DFT-HSE06 gives Cu$_6$SnMoS$_8$ in F-43m (external pressure of 6 GPa) a cell volume per atom of 18.5 A^3/atom.
DFT-HSE06 predicts that Pt$_3$AgCu$_2$Al$_2$ in Pmmm has a calculated energy band gap of 0.00 eV.
DFT-HSE06 predicts that a two-dimensional structure of GeSeTe (at the lattice parameters of PtSeTe) (remark: doubtful: this k-mesh is coarse for a metal) has a work function φ of 5.43 eV.
PET-MAD-S 1.6 (machine-learned potential) gives MgAu$_5$Ag$_2$ in I4/mmm a formation energy per atom of -0.23 eV/atom.
PBEsol+SOC gives Mn$_2$Fe$_3$Al$_4$ in P-3m1 (external pressure of 4 GPa) a magnetic moment of 0.68 μ_B/atom.
TASK predicts that TlMgBiI$_6$ in P312 has a directionally averaged hole effective mass (harmonic mean) of 1.613 mₑ.
evGW0@r2SCAN gives RbCaSbBr$_6$ in P-31m a calculated energy band gap of 3.34 eV.
DFT-PBEsol gives Zn$_2$GeO$_4$ in I-42d a C$_{33}$ of 142.6 GPa, a C$_{44}$ of 57.29 GPa, a Voigt-Reuss-Hill Poisson ratio ν$_{VRH}$ of 0.348, a longitudinal sound velocity v$_l$ (polycrystalline) of 5.505 km s⁻¹, a transverse wave speed c$_T$ in a polycrystalline solid of 2.654 km s⁻¹ and a θ$_D$^el of 387.8 K.
DFT (LDA) gives B2 PdAl a bulk modulus B of 182 GPa.
DFT-HSE06 gives Co$_5$Al$_3$ in P3m1 (remark: doubtful) a cell volume per atom of 12.9 A^3/atom.
DFT (LDA) predicts that V$_6$NiSn in Pm-3 has an average DOS within approximately ±0.2 eV of the Fermi level of 1.712 states/eV per atom.
rev-vdW-DF2 predicts that FeNi5Al in P4/mmm (remark: not the ground state) has an average DOS within approximately ±0.4 eV of the Fermi level of 1.185 states/eV per atom and a highest spin magnetic moment among all atomic sites of 2.645 Bohr magnetons.
DFT-PBEsol predicts that HfNiGa in P-62m has an average DOS within approximately ±0.2 eV of the Fermi level of 0.319 states/eV per atom.
DFT-r2SCAN predicts that Ba$_5$SrLa$_2$In$_8$ in I4/mmm (+1% (100) biaxial strain) has an average DOS within approximately ±0.4 eV of the Fermi level of 0.637 states/eV per atom, an E(ε) − E(0) of 1.577 meV atom⁻¹ and a half-trace of the in-plane stress tensor (compression negative) of 0.703 GPa.
DFT (LDA) predicts that Au$_4$Sn$_2$BiSb in Cccm has an average DOS within approximately ±0.4 eV of the Fermi level of 0.456 states/eV per atom.
DFT-HSE06 predicts that CuGa$_4$AlTe$_8$ in P-42m (uniaxially strained by +3% along [001]) has a calculated E$_g$ (direct) of 1.052 eV and a median ħω of optical transitions of 4.785 eV.